Calculated properties

formula; symmetry; case; method; remark; result
TaWMoAs2P; Cm; -; DFT (PBE); -; "DOS near EF (about ±0.4 eV) 0.463 states/eV per atom; TaWMoP3–TaWMoAs3 mixing energy (Amm2 endmembers as reference) 22.13 meV per atom"
tetragonal SnTe2; I41/amd; neutral Cu in an interstitial position, cell size N_atoms = 24; r2SCAN+SOC; -; DOS near EF (about ±0.4 eV) 0.511 states/eV per atom
cubic InBTeF4; F-43m; neutral missing In atom, cell size N_atoms = 28; r2SCAN meta-GGA; doubtful: the average over energy may be far from the value at the Fermi level itself, and can even change the other way; DOS near EF (about ±0.4 eV) 0.337 states/eV per atom
monoclinic ordered Sn0.375Si0.375Ge0.25; Cm; -; DFT (PBE); -; "DOS near EF (about ±0.4 eV) 0.179 states/eV per atom; Sn3Ge5–Sn3Si5 mixing energy (Cm endmembers as reference) 11.59 meV per atom"
rock-salt NbC; -; Ta replacing Nb, site fraction 1/16; rev-vdW-DF2; -; DOS near EF (about ±0.4 eV) 0.365 states/eV per atom
tetragonal NbAs2; I4/mmm; neutral antisite As on the Nb sublattice, cell size N_atoms = 27; DFT-LDA; -; DOS near EF (about ±0.4 eV) 0.445 states/eV per atom
tetragonal ordered Ta0.5Nb0.5C; P4/mmm; -; BLYP; -; DOS near EF (about ±0.4 eV) 0.364 states/eV per atom
hexagonal AgMo2KC2; P-6m2; -; DFT (PBE); -; DOS near EF (about ±0.4 eV) 0.692 states/eV per atom